Calculated properties

formula & case & method & remark & distance from Fe to its nearest atom [Å] \\
\hline
amorphous HfO$_{2}$ with one added Fe atom & q = +3, ensemble mean over amorphous models, lowest-energy site in each & r2SCAN & this method missed its lab check; a learned potential made the glass & 1.86 \\